Simulation summary

compound; space group; system; method; remark; highest Γ-point phonon frequency [cm^-1]
orthorhombic Pd4NiCuSn2; Pmmm; [010], [001] shear strain component = +1.5%; r2SCAN meta-GGA; without LO-TO splitting; 217
rhombohedral Al2SiSe; R-3m; -; MACE-MPA-0 (machine-learned potential); without LO-TO splitting; 288
Cu3TlS6; Cmmm; -; MACE-MPA-0 (machine-learned potential); without LO-TO splitting; 402
trigonal In2Ga4PSb5; P3m1; -; PET-MAD-S 1.6 (machine-learned potential); without LO-TO splitting; 312
trigonal CaAg2Se2; P-3m1; -; PET-OMAD-S (machine-learned potential); without LO-TO splitting; 187
rhombohedral Hg4SnSe2Te3; R-3m; -; PET-OMat-S (machine-learned potential); without LO-TO splitting; 124
orthorhombic V2MoGe; Ama2; -; SevenNet-0 (machine-learned potential); without LO-TO splitting; 243
trigonal CsLiIn4Bi2; P3m1; -; MACE-MPA-0 (machine-learned potential); without LO-TO splitting; 208
hexagonal Pt6HfGe4; P-6m2; -; PET-OMat-S (machine-learned potential); without LO-TO splitting; 274
B2 ZnY; Pm-3m; -; PET-OMat-S (machine-learned potential); without LO-TO splitting; 137
hexagonal NiCoPd3Al; P-6m2; -; PET-OMat-S (machine-learned potential); without LO-TO splitting; 284
monoclinic Co3Pt2Cu2; C2/m; -; EAM (force field); without LO-TO splitting; 274
trigonal SrGaSiH; P3m1; (10-10)-plane biaxial strain: -1.2%; GGA-PBEsol; without LO-TO splitting; 1115
orthorhombic BaCu2O3; Cmmm; -; SevenNet-0 (machine-learned potential); without LO-TO splitting; 497
cubic C4H12Br4FeP; F-43m; -; SevenNet-l3i5+D3(BJ) (machine-learned potential); without LO-TO splitting; 3045
CsCl-type IrAl; -; external pressure of 12 GPa; GGA-PBEsol; without LO-TO splitting; 323
monoclinic Pt4Rh2NiAl7; C2/m; -; PET-OMat-S (machine-learned potential); without LO-TO splitting; 343
orthorhombic Pt4NiAl2Ge3; Amm2; -; GGA-PBEsol; without LO-TO splitting; 343
tetragonal Fe2PtAl3; P4/mmm; -; PET-OMat-S (machine-learned potential); without LO-TO splitting; 354
cubic LiAlC4N4; P-43m; -; HSE06 hybrid DFT; without LO-TO splitting; 2365
tetragonal GaAl4N5; I-4; +1% [110] uniaxial strain; GGA-PBEsol; without LO-TO splitting; 717
monoclinic Na2ScAsSe2S2; P2/m; -; PET-MAD-S 1.6 (machine-learned potential); without LO-TO splitting; 297
trigonal ScYAl2O6; P-3m1; -; MACE-MPA-0 (machine-learned potential); without LO-TO splitting; 790
Ag3Cu3Sn2; Pmmm; -; GGA-PBEsol; without LO-TO splitting; 175